Calculated properties

Calculations on the reaction MoCl5 → MoCl4* + Cl* at a full inhibitor layer of p-toluidine (bound by toluidine → C7H8N* + ½ H2; 5.6 per nm²), less one molecule per cell, on bare TiN(100) (1.78 nm² cell, gas at 10 Pa) with transition-state theory on r2SCAN+rVV10 (remark: not checked against measurements; each molecule is taken to wait as the bound ion; from a constrained structure, not a true saddle; the adsorbed precursor is ionized, so this holds only at about one per cell; the product can fall back, so it assumes a further step that takes 1 s; the top may be a constrained point on the way into the layer; with estimated vibrations) yield a log10 of the site-normalised net rate (s⁻¹) at 250 °C, parallel reactions not considered of -14.6, a log10 of the site-normalised net rate (s⁻¹) at 400 °C, parallel reactions not considered of -14.4 and a log10 of the site-normalised net rate (s⁻¹) at 550 °C, parallel reactions not considered of -14.5.